First-principles data

PBE run on HfTi3 (space group Imm2) finished: average distance from Ti to its 12 nearest neighbors = 2.977 Å
PBEsol run on monoclinic Ti3TaAl8 (space group Cm) finished: average distance from Ti to its 12 nearest neighbors = 2.815 Å
PBE run on Zr2Ti2GaAl3 (space group P2/m) finished: average distance from Ti to its 12 nearest neighbors = 2.928 Å, average distance from Zr to its 12 nearest neighbors = 2.928 Å